At the PET-OMAD-S (machine-learned potential) level, La₂Hg (#194) (remark: doubtful: it relaxed to a cell whose proportions differ from the given one's by over 8%) shows a formation energy of -0.5 eV/atom.
At the r²SCAN level, CdZn₃S₂Te₂ (#35) (uniaxially strained by +1.5% along [001]) shows a hole mass (harmonic mean over directions) of 0.287 m_e, an energy relative to the unstrained cell of 0.636 meV/atom and a uniaxial stress, positive in tension of 0.596 GPa.